Computed values

InGaNAs [Pm] by MS0 -> density of states within about 0.2 eV of the Fermi level 0.150 states/eV per atom
YCo2SiP [I4mm] by mBEEF -> density of states within about 0.2 eV of the Fermi level 0.412 states/eV per atom, spin polarisation near the Fermi level 19.74 %, largest spin moment on one atom 0.682 μB
HfAuAl [P-6m2] by SCAN -> density of states within about 0.2 eV of the Fermi level 0.464 states/eV per atom, mean Fermi velocity 5.334 10⁵ m/s
V4Mo [R-3m], under 16 GPa pressure by LDA -> density of states within about 0.2 eV of the Fermi level 1.256 states/eV per atom
Sr2CaAlN3 [P4/mmm] by BEEF-vdW -> density of states within about 0.2 eV of the Fermi level 0.175 states/eV per atom
Mg6CuGa [I4/mmm] by PBEsol -> density of states within about 0.2 eV of the Fermi level 0.349 states/eV per atom
Hf2ZrRh [P4/mmm], +1.6% strain along the [110] axis, no transverse cell relaxation by rVV10 -> density of states within about 0.2 eV of the Fermi level 1.012 states/eV per atom, mean Fermi velocity 3.267 10⁵ m/s, energy relative to the unstrained cell 3.047 meV/atom, uniaxial stress, positive in tension 3.044 GPa
CrFe4Co [F-43m] by r2SCAN -> density of states within about 0.2 eV of the Fermi level 0.928 states/eV per atom, spin polarisation near the Fermi level 82.05 %, largest spin moment on one atom 2.952 μB
Y4LaAl5 [P4/mmm] by r2SCAN+rVV10 -> density of states within about 0.2 eV of the Fermi level 0.347 states/eV per atom
2H-TaSe2 [P63/mmc] by HSE06+D3(BJ) -> density of states within about 0.2 eV of the Fermi level 0.647 states/eV per atom
Heusler LuCu2In [Fm-3m] by TM -> density of states within about 0.2 eV of the Fermi level 0.329 states/eV per atom, mean Fermi velocity 7.021 10⁵ m/s
RbNaCdF6 [P312], strained +3% in shear between [11-20] and [0001] by PBEsol -> density of states within about 0.2 eV of the Fermi level 1.216 states/eV per atom, energy relative to the unstrained cell 0.518 meV/atom, shear stress 0.290 GPa
HfNbAl4 [F-43m] by PBEsol -> density of states within about 0.2 eV of the Fermi level 0.404 states/eV per atom, shear modulus (Hill average) 96.90 GPa, Young's modulus (Hill average) 234.7 GPa, elastic constant C11 274.7 GPa, elastic constant C12 65.88 GPa, elastic constant C44 92.19 GPa
PdCu2 [Fd-3m] by LDA -> density of states within about 0.2 eV of the Fermi level 0.344 states/eV per atom
ErScO2 [R-3m] by PBEsol+SOC -> density of states within about 0.2 eV of the Fermi level 1.367 states/eV per atom, largest spin moment on one atom 2.515 μB, largest orbital moment on one atom, in size 4.047 μB
YCuZn5 [P4/mmm] by vdW-DF-C09 -> density of states within about 0.2 eV of the Fermi level 0.489 states/eV per atom
Nb3Au [P4/mmm] by HSE06 -> density of states within about 0.2 eV of the Fermi level 0.652 states/eV per atom, mean Fermi velocity 5.219 10⁵ m/s
ZrHf2Mo [P4/mmm] by LDA -> density of states within about 0.2 eV of the Fermi level 1.428 states/eV per atom, mean Fermi velocity 3.738 10⁵ m/s
Cu2SnS3 [Imm2], ε_biax = +2% in the (001) plane, all other strains zero by r2SCAN-L -> density of states within about 0.2 eV of the Fermi level 0.074 states/eV per atom
PtAg3 [Pm-3m], ε_[111] = +3%, uniaxial by r2SCAN+SOC -> density of states within about 0.2 eV of the Fermi level 0.291 states/eV per atom, energy relative to the unstrained cell 6.688 meV/atom, uniaxial stress, positive in tension 4.292 GPa
Hf3SiC [Pm-3m] by PBEsol -> density of states within about 0.2 eV of the Fermi level 0.704 states/eV per atom, shear modulus (Hill average) 29.51 GPa, Young's modulus (Hill average) 83.53 GPa, elastic constant C11 244.3 GPa, elastic constant C12 123.8 GPa, elastic constant C44 17.49 GPa
ZrTaRu2 [P4/mmm] by LDA (VWN) -> density of states within about 0.2 eV of the Fermi level 0.872 states/eV per atom, mean Fermi velocity 3.223 10⁵ m/s
VTaSi [P4/nmm] by TM -> density of states within about 0.2 eV of the Fermi level 0.739 states/eV per atom
VMoS4 [Pm] by LAK -> density of states within about 0.2 eV of the Fermi level 0.425 states/eV per atom